Task: estimate the rev-vdW-DF2 result for adsorbed Ni(CH2CHCH2)2 on the silicon-terminated (111) surface of NiSi2 already bearing 5.2 CH3 per square nanometer (1.15 nm² surface supercell).
Answer: smallest bond length between Ni of the adsorbate and Si of the surface 2.27 angstrom, smallest bond length between C of the adsorbate and Si of the surface 1.91 angstrom, length of the longest Ni-C bond within the adsorbed species 2.16 angstrom and length of the longest C-C bond within the adsorbed species 1.50 angstrom